DFT results

Ir4CuAuZn6 (P2/m); HSE06 (remark: doubtful: it includes the strain energy of another functional's geometry); total-energy difference E − E(ordered C2/m): -2.715 meV per atom
Rb2BaZn2S4 (P-1), P-1 ordered phase, 25% dissimilar pairs; PET-MAD-S 1.6 (machine-learned potential); total-energy difference E − E(ordered C2/m): 57.81 meV per atom